Computed values

According to PET-MAD-S 1.6 (machine-learned potential), tetragonal AgAuZr2 [#139] has a formation enthalpy of -0.27 eV atom⁻¹.

At the DFT-r2SCAN level, tetragonal Al2S2Te [#109] shows a formation enthalpy of -1.04 eV atom⁻¹.

At the r2SCAN+D3(BJ) level, monoclinic TaHf3Se8 [#10] shows a formation enthalpy of -1.37 eV atom⁻¹.

At the DFT-HSE06 level, orthorhombic Ti2Ca2S5O [#42] shows a formation enthalpy of -1.86 eV atom⁻¹.

According to MACE-MPA-0 (machine-learned potential), rhombohedral Cr2Ti2C3 [#166] has a formation enthalpy of -0.30 eV atom⁻¹.

At the DFT (LDA) level, a two-dimensional (2D) nanosheet of rhombohedral Mn3RhTe8 [#166] (layer count 1) (remark: doubtful: it includes the strain energy of another functional's geometry) shows a formation enthalpy of -0.03 eV atom⁻¹.

According to SevenNet-l3i5 (machine-learned potential), trigonal Ni2LaMgAs2 [#164] has a formation enthalpy of -0.80 eV atom⁻¹.

According to vdW-DF3-opt2, monoclinic InAlB8P6Sb4 [#6] (remark: doubtful: it includes the strain energy of another functional's geometry) has a formation enthalpy of 0.09 eV atom⁻¹.

At the PBEsol+D3(BJ) level, monoclinic Al3ZnMg2Sb3Te3 [#8] (remark: doubtful: it includes the strain energy of another functional's geometry) shows a formation enthalpy of -0.28 eV atom⁻¹.

According to MACE-MPA-0+D3(BJ) (machine-learned potential), monoclinic Hg2CdSe3 [#9] has a formation enthalpy of -0.32 eV atom⁻¹.

At the DFT-HSE06 level, tetragonal Pd2Co3Fe5 [#123] (remark: doubtful: it includes the strain energy of another functional's geometry) shows a formation enthalpy of -0.34 eV atom⁻¹.

According to DFT (LDA), In3Bi3S8 [R-3m] (remark: doubtful: it includes the strain energy of another functional's geometry) has a formation enthalpy of -0.52 eV atom⁻¹.

At the MS-PBEl level, trigonal MoTaAs2 [#164] (remark: doubtful: it includes the strain energy of another functional's geometry) shows a formation enthalpy of -0.34 eV atom⁻¹.

At the DFT-PBEsol level, HfGe2SiO8 [Immm] shows a formation enthalpy of -2.41 eV atom⁻¹.

At the DFT (LDA) level, trigonal CdTlAsBr6 [#149] (remark: doubtful: it includes the strain energy of another functional's geometry) shows a formation enthalpy of -0.94 eV atom⁻¹.

According to SevenNet-0 (machine-learned potential), orthorhombic Al2GaInCu4S8 [#38] has a formation enthalpy of -0.68 eV atom⁻¹.